compound & symmetry & case & method & computed band gap E$_{g}$ [eV] \\
\hline
LiScAuIn & F-43m & - & r²SCAN & 0.30 \\
CaLaCu & Cmcm & - & PBEsol & 0.00 \\
Pt7Ga & Fm-3m & - & HSEsol & 0.00 \\
NaCdIrH$_{6}$ & F$\bar{4}$3m, no. 216 & at 5 GPa & r2SCAN+SOC & 3.81 \\